Simulation summary

Compound; Space group; Functional; Remark; Excess enthalpy over a mechanical mixture of Pmm2 Ni7Cu5 and Pmm2 Ni7Li5 [meV/atom]
Ni7Li3Cu2; Pmm2; HSE06; doubtful: it includes the strain energy of another functional's geometry; -17.66